First-principles data

We ran DFT (r2SCAN) on orthorhombic Co2 Ti3 Zr1 (No. 63) and found that its elastic constant (C44) is 17.1 GPa, its elastic constant (C55) is 66.9 GPa and its elastic constant (C66) is 10.6 GPa.

We ran DFT (r2SCAN) on monoclinic P1 S1 Se2 Y4 (No. 10) and found that its elastic constant (C46) is 24.8 GPa.